We ran DFT-r2SCAN on a neutral V vacancy in Ti2VCN2 [I4mm] (30-atom cell) and found that its mean outward shift of the defect site's first shell of neighbours is 0.062 Å and its largest shift of a host atom is 0.213 Å.
When Si substituting for N (next to 3 Mg, 1 Ti and 2 Zr) in Mg2ZrTiN4 [P2/m] (1 in 16) is calculated with DFT-r2SCAN, the substitution energy is 7.32 eV.
When a film with its surfaces parallel to the (11-20) planes of BiSr2I (approximately 10 Å thick, indexed in the ordered unit cell, with P on the outermost Bi sites) is calculated with DFT-PBEsol, the mean distance to the nearest neighbour is 3.031 Å, the height between the outermost atoms is 6.950 Å and the distance from a replaced site to the nearest atom of the rest of the film is 2.857 Å.
When the (110) facet of tetragonal Ni2WTi3 [P4/mmm, no. 123] (thickness t = 4.4 Å) is calculated with DFT-HSE06, the work function is 4.19 eV.
We ran HSEsol on the (110) facet of orthorhombic SnZrTe4 [Imma, no. 74] (thickness t = 11.2 Å) and found that its calculated smallest direct gap is 0.486 eV.
When a film with its surfaces parallel to the (111) planes of Ni6Pd2N (approximately 8 Å thick, indexed in the ordered unit cell, with V on the outermost Ni sites) is calculated with PBEsol+DMFT, the largest lasting moment of a d shell in the paramagnet is 0.765 μB, the largest instantaneous moment of a d shell is 2.092 μB and the mass enhancement of the quasiparticles is 1.716.
When the (11-20) facet of rhombohedral Fe2LaSi [R3m, no. 160] (thickness t = 3.9 Å) is calculated with DFT-HSE06, the calculated band gap is 0.00 eV.
When Cu substituting for Zn in LaAu4ZnAl2 [R-3m] (1 in 4) is calculated with r2SCAN+D3(BJ), the substitution energy is 0.16 eV.